Simulation summary

[DFT-LDA] TaNbO5 (Pm) (remark: doubtful): directional harmonic mean hole mass ⟨1/m_h*⟩⁻¹ = 2.047 m0
[rVV10] SnGeSeTe (R3m) (remark: doubtful): directional harmonic mean hole mass ⟨1/m_h*⟩⁻¹ = 0.217 m0
[GLLB-SC] InSc3N4 (Cmmm, no. 65), biaxial ε_∥ = -1.2%, (001) plane: directional harmonic mean hole mass ⟨1/m_h*⟩⁻¹ = 0.620 m0
[DFT (PBEsol)] HfCo2CaO6 (R32, no. 155) (remark: doubtful: the gap is so narrow that the bands may be inverted): directional harmonic mean hole mass ⟨1/m_h*⟩⁻¹ = 1.940 m0
[PBE+U] SnGeO4 (F-43m) (remark: doubtful): directional harmonic mean hole mass ⟨1/m_h*⟩⁻¹ = 2.646 m0
[DFT (PBEsol)] Pb3CaS2Se2 (R-3m, no. 166): directional harmonic mean hole mass ⟨1/m_h*⟩⁻¹ = 0.170 m0
[DFT (PBEsol)] SnSi4C5 (Imm2, no. 44), biaxial ε_∥ = +1%, (001) plane: directional harmonic mean hole mass ⟨1/m_h*⟩⁻¹ = 0.598 m0, strain energy per atom = 2.579 meV per atom, average in-plane stress (tensile positive) = 3.674 GPa
[DFT (PBEsol)] TaSc3O7 (C222_1, no. 20): directional harmonic mean hole mass ⟨1/m_h*⟩⁻¹ = 1.875 m0
[DFT-LDA] Sn2Ge2SeTe3, sheet (remark: doubtful: the gap is so narrow that the bands may be inverted): directional harmonic mean hole mass ⟨1/m_h*⟩⁻¹ = 0.104 m0
[DFT (PBEsol)] MnInF3 (R3m, no. 160) (remark: doubtful): directional harmonic mean hole mass ⟨1/m_h*⟩⁻¹ = 1.342 m0
[DFT (PBE)] Si6GeC5 (P31m, no. 157), biaxial ε_∥ = +2%, (0001) plane: directional harmonic mean hole mass ⟨1/m_h*⟩⁻¹ = 0.517 m0, average in-plane stress (tensile positive) = 8.501 GPa
[RPBE] NbTaK2O6 (R3m, no. 160) (remark: doubtful): directional harmonic mean hole mass ⟨1/m_h*⟩⁻¹ = 1.717 m0
[r2SCAN+rVV10] Mo2Se3Te (P3m1, no. 156): directional harmonic mean hole mass ⟨1/m_h*⟩⁻¹ = 1.161 m0
[PBE+U] rutile-type VF2, biaxial ε_∥ = +0.5%, (001) plane: directional harmonic mean hole mass ⟨1/m_h*⟩⁻¹ = 3.079 m0, maximum spin magnetic moment on a single atom = 2.792 Bohr magnetons, strain energy per atom = 0.284 meV per atom, average in-plane stress (tensile positive) = 0.701 GPa
[r2SCAN+D4] Al4P3As (R3m, no. 160), uniaxial strain ε = +1% along [11-20]: directional harmonic mean hole mass ⟨1/m_h*⟩⁻¹ = 0.400 m0
[r2SCAN meta-GGA] tetragonal SnSrO3, biaxial ε_∥ = +3%, (100) plane (remark: doubtful): directional harmonic mean hole mass ⟨1/m_h*⟩⁻¹ = 1.590 m0